First-principles data

crystal & symmetry & system & functional & magnetic moment per atom [μ_B/atom] \\
\hline
HfIrCoIn & F$\bar{4}$3m & - & PBEsol & 0.3 \\
Fe$_2$Co$_2$Al$_7$(010) & C2/m & 3.7 Å film & r²SCAN & 0.8 \\